{"formula": "sodium-doped SnSe with a dopant concentration of 10^19.7 cm⁻³, grown at 550 °C and anion share 1", "xc": "Our DFT code (r2SCAN)", "log10 of the holes per cm³": 20.16, "log10 of the compensating charge per cm³": 14.73, "log10 of the solubility per cm³": 20.46, "supersaturation [eV]": -0.216}
{"formula": "CuI, doped with 10^15.1 cm⁻³ Li and 10^15 cm⁻³ Cd, grown at 290 °C with anion share 0.85", "xc": "VASP (PBEsol with hybrid band edges)", "log10 of the holes per cm³": 19.10, "acceptor level [eV]": 0.150, "log10 of the compensating charge per cm³": 17.45, "log10 of the solubility per cm³": 21.35, "supersaturation [eV]": -0.537}